First-principles data

Calculations on Na2Er2B2SeO10 (space group P21/c, monoclinic) with hybrid DFT (HSE06) (remark: 4f levels left out) yield a calculated least direct gap of 4.51 eV. Calculations on the (001) surface plane of ZrMoGe (space group Pnma, orthorhombic) with DFT (r2SCAN) yield a surface energy of 2.29 J/m². Calculations on HfZr3C2 (space group R-3m) with DFT (r2SCAN) yield a spin polarisation of the current, negative for the minority spin of 0.00 %, a lowest plasma frequency of any direction of 2.76 eV, a highest plasma frequency of any direction of 3.07 eV, a resistivity times mean free path of 27.4 10⁻¹⁶ Ω m², a resistivity times mean free path, along the best axis of 24.2 10⁻¹⁶ Ω m² and a resistivity times mean free path, along the worst axis of 29.3 10⁻¹⁶ Ω m². Calculations on Sr5Nb4O15 (space group P-3c1, trigonal) with DFT (r2SCAN) yield a bulk modulus of 132 GPa.